Computed values

* tantalum tungsten molybdenum silicide (Ta2WMo2Si3) (C2/c, #15), neutral tungsten-on-tantalum antisite defect, periodic cell with 32 atoms: v2-sregTM electronic DOS in a window of about ±0.4 eV centered on the Fermi energy 0.496 states/eV per atom
* Cu3AsSe4 (I-42m), Br substituting for Se, 1 in 16: HSE06 electronic DOS in a window of about ±0.4 eV centered on the Fermi energy 0.238 states/eV per atom
* intermetallic Ag6Sn5 (C2/c, #15), neutral tin vacancy (site 3 of 3), periodic cell with 44 atoms: vdW-DF-cx electronic DOS in a window of about ±0.4 eV centered on the Fermi energy 0.368 states/eV per atom
* intermetallic V12Ir3Rh (Fm-3, #202): mBEEF electronic DOS in a window of about ±0.4 eV centered on the Fermi energy 0.760 states/eV per atom
* Mn5Si3-type pentaniobium trisilicide, substitutional iron on the silicon site, 1/12 substitution: r2SCAN+rVV10 electronic DOS in a window of about ±0.4 eV centered on the Fermi energy 0.663 states/eV per atom
* SrRuSn3 (I4mm), Pb substituting for Sn (6-fold site), 1 in 15: PBEsol (remark: doubtful: the cells may differ in a second way, such as a distortion that only some of them made, so their differences needn't come from the stated change) electronic DOS in a window of about ±0.4 eV centered on the Fermi energy 0.602 states/eV per atom
* intermetallic La4Rh (I4_1/amd, #141): PBEsol electronic DOS in a window of about ±0.4 eV centered on the Fermi energy 1.265 states/eV per atom
* yttrium gold antimonide (Y5Au2Sb) (I4/mcm, #140): PBEsol electronic DOS in a window of about ±0.4 eV centered on the Fermi energy 0.899 states/eV per atom
* intermetallic AgCuAl4 (P3m1, #156), neutral aluminum-on-copper antisite defect, periodic cell with 24 atoms: LDA electronic DOS in a window of about ±0.4 eV centered on the Fermi energy 0.301 states/eV per atom
* Si5C (P2/m, #10), neutral silicon interstitial, periodic cell with 24 atoms: WC electronic DOS in a window of about ±0.4 eV centered on the Fermi energy 0.153 states/eV per atom
* Zr3TiSb2As2 (P3m1, #156): v2-sregTM electronic DOS in a window of about ±0.4 eV centered on the Fermi energy 0.379 states/eV per atom
* Ag16SiGe (C2/m, #12): vdW-DF3-opt1 (remark: doubtful) electronic DOS in a window of about ±0.4 eV centered on the Fermi energy 0.265 states/eV per atom
* intermetallic Fe4Pt3Ni (P4/mmm, #123), substitutional copper on the platinum site (site 2 of 2), dopant: Cu, 16.7%: PBEsol electronic DOS in a window of about ±0.4 eV centered on the Fermi energy 0.784 states/eV per atom, spin polarisation in the vicinity of the Fermi level -44.78 %, total spin moment per cell 25.09 Bohr magnetons, highest spin moment of any atom 2.802 Bohr magnetons
* Ga3B5N4As4 (Cm), neutral N vacancy (site 1 of 4), 32-atom cell: rev-vdW-DF2 electronic DOS in a window of about ±0.4 eV centered on the Fermi energy 0.111 states/eV per atom
* chromium tungsten molybdenum nitride (Cr2WMoN4) (P3m1, #156), substitutional fluorine on the nitrogen site (site 3 of 8), dopant: F, 4.17%: HSE12 electronic DOS in a window of about ±0.4 eV centered on the Fermi energy 0.251 states/eV per atom
* intermetallic LaRuSn3 (I4mm, #107), substitutional zinc on the tin site (6-fold site), 1/15 substitution: HSE06 electronic DOS in a window of about ±0.4 eV centered on the Fermi energy 0.366 states/eV per atom
* Cu2C3S3 (P-1, #2), substitutional antimony on the carbon site (site 1 of 3), 1/12 substitution: r2SCAN+SOC electronic DOS in a window of about ±0.4 eV centered on the Fermi energy 0.268 states/eV per atom
* Zr4V2C3N3 (P3m1, #156), substitutional molybdenum on the vanadium site (next to 6 N), 1/6 substitution: optB86b-vdW electronic DOS in a window of about ±0.4 eV centered on the Fermi energy 0.399 states/eV per atom, spin polarisation in the vicinity of the Fermi level 25.65 %, total spin moment per cell 2.592 Bohr magnetons, highest spin moment of any atom 1.351 Bohr magnetons
* intermetallic La9Co2Sn3 (P-3m1, #164), neutral cobalt vacancy, periodic cell with 28 atoms: r2SCAN+rVV10 electronic DOS in a window of about ±0.4 eV centered on the Fermi energy 0.901 states/eV per atom
* Mg3Ni2Ga (Fd-3m), Zn substituting for Ga, 1 in 4: HSE06 electronic DOS in a window of about ±0.4 eV centered on the Fermi energy 0.347 states/eV per atom
* CaCu4Si3 (P4/mmm), Pb substituting for Si (5-fold site), 1 in 12: HSE12 electronic DOS in a window of about ±0.4 eV centered on the Fermi energy 0.256 states/eV per atom
* iridium boride (IrB3) (P-6m2, #187), neutral iridium vacancy, periodic cell with 72 atoms: HSE06 electronic DOS in a window of about ±0.4 eV centered on the Fermi energy 0.280 states/eV per atom
* Ni5AsTe2 (Fmmm, #69): LDA electronic DOS in a window of about ±0.4 eV centered on the Fermi energy 0.751 states/eV per atom
* intermetallic TaNbW2 (P4/mmm, #123): HSE06 electronic DOS in a window of about ±0.4 eV centered on the Fermi energy 0.661 states/eV per atom
* tetragonal tin monoxide: rev-vdW-DF2 electronic DOS in a window of about ±0.4 eV centered on the Fermi energy 0.039 states/eV per atom
* intermetallic Y2Rh3PdGa4 (C222, #21): PBEsol electronic DOS in a window of about ±0.4 eV centered on the Fermi energy 0.571 states/eV per atom
* zirconium titanium palladium oxide (ZrTi2PdO) (I4/mcm, #140): OFR2 electronic DOS in a window of about ±0.4 eV centered on the Fermi energy 0.799 states/eV per atom
* intermetallic TiZr3Pd2 (P4mm, #99): r2SCAN-L electronic DOS in a window of about ±0.4 eV centered on the Fermi energy 0.792 states/eV per atom
* yttrium iridium rhodium boride (Y2Ir4RhB4) (Fmmm, #69), neutral rhodium-on-iridium antisite defect (site 1 of 2), periodic cell with 33 atoms: PBEsol electronic DOS in a window of about ±0.4 eV centered on the Fermi energy 0.280 states/eV per atom
* ε-titanium monoxide, substitutional calcium on the titanium site (6-fold site), 1/18 substitution: PBEsol electronic DOS in a window of about ±0.4 eV centered on the Fermi energy 0.180 states/eV per atom
* intermetallic Sc4TiIr5 (P4/mmm, #123), substitutional vanadium on the titanium site, 1/4 substitution: r²SCAN electronic DOS in a window of about ±0.4 eV centered on the Fermi energy 0.407 states/eV per atom, spin polarisation in the vicinity of the Fermi level 10.62 %, total spin moment per cell 2.432 Bohr magnetons, highest spin moment of any atom 1.778 Bohr magnetons
* magnesium iridium silicide (Mg2IrSi2) (P4/mbm, #127): LDA electronic DOS in a window of about ±0.4 eV centered on the Fermi energy 0.180 states/eV per atom